First-principles data

[r²SCAN+rVV10] dehydrated a-SiO2 (strained, exposed Si sites, 1.4 free OH nm⁻²), Xe atom (bonded to 2 F) of intact adsorbed XeF2, areal coverage of 0.69 per square nanometer (remark: one small patch, and a learned potential made the glass; the surface is metastable, as it has a lower form; at best metastable, as a reacted form is lower): shortest Xe–F bond length = 1.93 angstrom, longest Xe–F bond length = 2.20 angstrom, vertical position with respect to the top non-H surface atom prior to adsorption = 0.2 angstrom